DFT results

Task: estimate the GGA-PBE result for ScTiPb (I4/mmm).
Answer: net moment 0.47 μB/atom

Task: estimate the r²SCAN result for monoclinic BaAu2Se2 (C2/m, No. 12).
Answer: net moment 0.00 μB/atom

Task: estimate the GGA-PBE result for fluorite-type PbO2.
Answer: net moment 0.00 μB/atom

Q: What does r²SCAN give for tetragonal ThMn2Be2 (I4/mmm, No. 139)?
A: The net moment is 0.00 μB/atom.

Q: What does r2SCAN+U give for orthorhombic TlFePdF6 (Pmmm, No. 47)?
A: The net moment is 0.00 μB/atom.

Task: estimate the r²SCAN result for monoclinic FeAsSe (P2/m, No. 10).
Answer: net moment 0.00 μB/atom

Q: What does GGA-PBE give for orthorhombic Na2FeO4 (Cmcm, No. 63)?
A: The net moment is 0.00 μB/atom.

Q: What does r²SCAN give for rhombohedral Sr2Au6Cd11 (R-3m, No. 166)?
A: The net moment is 0.00 μB/atom.

Q: What does r2SCAN+rVV10 give for Tl2ZnI4 (P21)?
A: The net moment is 0.00 μB/atom.

Task: estimate the r2SCANh result for PbS2O7 (C2/c).
Answer: net moment 0.00 μB/atom

Q: What does r²SCAN give for tetragonal K2AgF5 (P4/mmm, No. 123)?
A: The net moment is 0.00 μB/atom.

Task: estimate the r2SCAN+D4 result for triclinic (PCl3)(BrCl) (P1, No. 1).
Answer: net moment 0.00 μB/atom

Task: estimate the r2SCAN+U result for monoclinic Mg4MnO5 (C2/m, No. 12).
Answer: net moment 0.00 μB/atom

Q: What does GGA-PBE give for antiperovskite Sm3InN (remark: 4f moments left out)?
A: The net moment is 0.00 μB/atom.

Q: What does GGA-PBE give for rhombohedral Dy2PtAl6Si4 (R-3m, No. 166) (remark: 4f moments left out)?
A: The net moment is 0.00 μB/atom.

Q: What does r²SCAN give for triclinic RbNaCrN2 (P-1, No. 2)?
A: The net moment is 0.00 μB/atom.

Q: What does r²SCAN give for rhombohedral RbNaTa2O6 (R3m, No. 160)?
A: The net moment is 0.00 μB/atom.

Task: estimate the r2SCAN+rVV10 result for Rb2AsTe2 (P-1).
Answer: net moment 0.00 μB/atom

Task: estimate the HSE result for tetragonal NaLiHgO2 (P4/nmm, No. 129).
Answer: net moment 0.00 μB/atom

Task: estimate the r2SCAN+rVV10 result for rhombohedral Na2LaIO6 (R-3, No. 148).
Answer: net moment 0.00 μB/atom

Q: What does r²SCAN give for tetragonal LiBeN (I-4m2, No. 119)?
A: The net moment is 0.00 μB/atom.

Q: What does r²SCAN give for hexagonal LuCuSi (P63mc, No. 186)?
A: The net moment is 0.00 μB/atom.

Task: estimate the r²SCAN result for orthorhombic RbNa2AuO2 (Pnnm, No. 58).
Answer: net moment 0.00 μB/atom

Q: What does r²SCAN give for triclinic Li2Pd3As2O12 (P-1, No. 2)?
A: The net moment is 0.00 μB/atom.

Task: estimate the r²SCAN result for orthorhombic Li2GaAlO4 (Pmn21, No. 31).
Answer: net moment 0.00 μB/atom

Q: What does r2SCAN+rVV10 give for monoclinic Cs2AgBSe4 (C2, No. 5)?
A: The net moment is 0.00 μB/atom.

Q: What does r2SCAN+U give for CoV2O5 (C2/c)?
A: The net moment is 0.62 μB/atom.

Task: estimate the HSE result for triclinic Sr2Hf2Ta2O11 (P-1, No. 2).
Answer: net moment 0.00 μB/atom

Q: What does r2SCAN+rVV10 give for SrCrSb (P4/nmm)?
A: The net moment is 0.00 μB/atom.

Q: What does r2SCAN+U give for monoclinic RbFeReO5 (C2/m, No. 12)?
A: The net moment is 0.00 μB/atom.

Q: What does GGA-PBE give for rhombohedral La2MnH7 (R-3m, No. 166)?
A: The net moment is 0.00 μB/atom.

Task: estimate the r2SCAN+U result for monoclinic Ag3Cu3Mn2O10 (C2/m, No. 12).
Answer: net moment 0.00 μB/atom